Computed values

- fluorinated monoclinic HfO2(001), with 7.6 bridging F per nm², surface Hf atom (bonded to 5 O and 2 F, and to O of the adsorbate; 1.3 Å below the adsorbate-free surface's top heavy atom) beside intact adsorbed H2O2, coverage 0.95 per nm²: HSE06 ΔSCF on r2SCAN+rVV10 geometries (remark: its lab check passed, but had no case like this; one of several forms of this termination; the surface is metastable, as it has a lower form; less sure for a transition metal in a compound) Hf 4f7/2 CLS relative to the substrate component 0.55 eV